Calculated properties

amorphous In-Ga-Zn-O (In:Ga:Zn = 5:1:6), In atom (bonded to 5 O; 3.27 Å from the defect) at interstitial H (charge -1; as H on metal; nearest metals In at 1.8 Å, Ga at 2.2 Å, Zn at 2.6 Å, Zn at 2.7 Å and Ga at 2.9 Å) by LAK on r2SCAN geometries (remark: such values missed their lab check, which had only other elements; a learned potential made the glass; usually not the lowest form at this charge) → quadrupole coupling C_Q of ¹¹⁵In 190 MHz
amorphous In-Ga-Zn oxide (In:Ga:Zn = 4:2:3), In atom (bonded to 5 O; 3.07 Å from the defect) at an O vacancy with one H 2.8 Å away (charge -1; as H on metal; the missing O was bonded to 3 In; the metals nearest to the vacant site are In at 1.9 Å, In at 2.0 Å, In at 2.5 Å, In at 3.1 Å and In at 3.2 Å) by HSE06 on r2SCAN geometries (remark: such values missed their lab check, which had only other elements; a learned potential made the glass; metals trap two of the electrons, and in HSE06 such forms are almost never as stable as charge +1) → quadrupole coupling C_Q of ¹¹⁵In -236 MHz
amorphous In-Ga oxide (In:Ga = 1:2), In atom (bonded to 6 O; 2.15 Å from the defect) at an O vacancy (charge +2; the missing O was bonded to 1 In and 2 Ga; nearest metals Ga at 2.1 Å, In at 2.1 Å, Ga at 2.2 Å, Ga at 2.6 Å and Ga at 3.4 Å) by LAK on r2SCAN geometries (remark: such values missed their lab check, which had only other elements; a learned potential made the glass) → quadrupole coupling C_Q of ¹¹⁵In -116 MHz
amorphous In-Ga-Zn-O (In:Ga:Zn = 5:1:3), In atom (bonded to 5 O; 3.76 Å from the defect) at an O vacancy holding two H (charge 0; as two H on metals; the missing O was bonded to 2 In and 2 Zn; nearest metals In at 2.1 Å, Zn at 2.3 Å, In at 2.4 Å, Zn at 2.6 Å and Zn at 3.7 Å) by LAK on r2SCAN geometries (remark: such values missed their lab check, which had only other elements; a learned potential made the glass) → quadrupole coupling C_Q of ¹¹⁵In 164 MHz
amorphous In-Ga-Zn oxide (In:Ga:Zn = 3:2:1), In atom (bonded to 6 O; 3.15 Å from the defect) at interstitial H (charge +1; as a hydroxyl; nearest metals Ga at 2.4 Å, In at 2.6 Å, Ga at 2.7 Å, Ga at 2.7 Å and In at 3.2 Å) by HSE06 on r2SCAN geometries (remark: such values missed their lab check, which had only other elements; a learned potential made the glass) → quadrupole coupling C_Q of ¹¹⁵In 227 MHz
amorphous InZnO_x (In/Zn = 5/1), In atom (bonded to 5 O; to 6 O without the defect; 2.66 Å from the defect) at an O vacancy (charge +2; the missing O was bonded to 4 In; nearest metals In at 2.3 Å, In at 2.7 Å, In at 2.7 Å, In at 2.9 Å and In at 3.5 Å) by LAK on r2SCAN geometries (remark: such values missed their lab check, which had only other elements; a learned potential made the glass; includes a lasting rearrangement of the glass) → quadrupole coupling C_Q of ¹¹⁵In 223 MHz
amorphous In-Ga-Zn oxide (In:Ga:Zn = 10:1:1), In atom (bonded to 6 O; 3.37 Å from the defect) at an O vacancy holding two H (charge 0; as two H on metals; the missing O was bonded to 3 In and 1 Ga; nearest metals Ga at 1.8 Å, In at 2.3 Å, In at 2.4 Å, In at 2.5 Å and In at 3.6 Å) by r²SCAN (remark: such values missed their lab check, which had only other elements; a learned potential made the glass; includes a lasting rearrangement of the glass) → quadrupole coupling C_Q of ¹¹⁵In -428 MHz, field-gradient asymmetry η 0.37
amorphous In-Ga-Zn-O (In:Ga:Zn = 3:1:1), In atom (bonded to 6 O; 4.00 Å from the defect) at an O vacancy holding one H (charge -1; as H on metal; the missing O was bonded to 2 In, 1 Ga and 1 Zn; nearest metals Zn at 2.0 Å, Ga at 2.1 Å, In at 2.3 Å, In at 2.5 Å and In at 3.2 Å) by LAK on r2SCAN geometries (remark: such values missed their lab check, which had only other elements; a learned potential made the glass; it may ionize in a larger cell; metals trap two of the electrons, and in HSE06 such forms are almost never as stable as charge +1; the sign means little, as η is near 1) → quadrupole coupling C_Q of ¹¹⁵In -275 MHz